When W4Nb3 [No. 12] (on the lattice of W4Mo3) is calculated with DFT (PBEsol), the calculated VBM–CBM gap is 0.00 eV.